Computed values

At the r2SCAN meta-GGA level, tetragonal AgMg5Rh in P4/mmm, tetragonal shows an elastic shear modulus of 25.2 GPa, a Young modulus of 66.4 GPa, a ν of 0.32, a crystallographic density D_x of 4.02 g/cc, a bulk modulus of 60.3 GPa and an elastic anisotropy (universal index) of 0.62.
According to r2SCAN+rVV10, triclinic C14H20MnN2O10 in P-1, triclinic has a net magnetic moment μ of 0.11 μB/atom.
At the r2SCAN+rVV10 level, trigonal La2SSb in P-3m1, trigonal shows a bandgap calculated with spin–orbit coupling (SOC) of 0.00 eV.
According to r2SCAN+rVV10, monoclinic ClInS4Sb2 in C2/m, monoclinic has an average Bader charge of In of 1.50 e, an average Bader charge of Sb of 1.30 e, an average Bader charge of S of -0.86 e and an average Bader charge of Cl of -0.68 e.
According to r2SCAN+U, rhombohedral MnO3Zr in R-3, rhombohedral has a B/G ratio of 2.78, a longitudinal sound velocity of 6.64 km s⁻¹, a speed of sound (transverse waves) of 3.28 km s⁻¹, an average acoustic velocity of 3.68 km s⁻¹, a θ_D of 474 K and a minimal lattice thermal conductivity (k_min) of 1.4 W/mK.
According to r2SCAN meta-GGA, hexagonal B6C3ScTh2 in P6/mmm, hexagonal has an EFG V_zz (C) of 2.10 ×10²¹ V/m² and a C-site field-gradient asymmetry parameter of 0.77.
At the r2SCAN meta-GGA level, tetragonal As4La2Rh3Ta in P-4m2, tetragonal shows a number of 4d electrons per rhodium atom in filled states of 8.3, an occupied Rh 4d band centre relative to E_F of -2.82 eV, a number of 4s electrons per arsenic atom in filled states of 1.5, an occupied As 4s band centre relative to E_F of -11.91 eV, a number of 4p electrons per arsenic atom in filled states of 3.5 and an occupied As 4p band centre relative to E_F of -4.22 eV.
At the r2SCAN + spin-orbit coupling level, orthorhombic Ni10ScSr in Pmmm, orthorhombic shows a MAE/V of 0.51 MJ/m³, a magnetic anisotropy ΔE of 0.051 meV per magnetic atom, an anisotropy field of 4.1 T, a magnetic hardness parameter of 2.58, a theoretical limit of the magnetic energy product (BH)_max of 19 kJ/m³ and a total spin magnetisation (μ₀M_spin) of 0.31 T.